compound & space group & case & functional & remark & result \\
\hline
CrRu$_4$Ga$_2$Al & I4$_1$/amd & - & r²SCAN & - & shear modulus 105 GPa; Young's modulus 271 GPa \\
Mn$_2$HfSe$_4$ & Cmmm & - & r²SCAN & - & volume 22.8 Å³ per atom \\
NaCaCoF$_6$ & P321 & - & r2SCAN+U & the magnetic order is undecided & net magnetic moment 0.15 μB per atom \\
Zn2SeS & I-42d & - & HSE06 & - & computed band gap 2.90 eV \\
Zn$_2$Al$_2$PN$_5$ & Cc & - & r2SCAN+rVV10 & - & formation energy -1.02 eV per atom \\
Li2MgO2 & I41/acd & no spin & r2SCAN+U & - & density 2.35 g/cm³ \\
Y$_2$Cu$_5$Bi & Pmm2 & - & r²SCAN & - & formation energy -0.27 eV per atom \\
VO(PO$_4$) (vanadium oxyphosphate) & Cmcm & - & TASK & - & computed excess of the least direct gap over the band gap in TASK 0.01 eV \\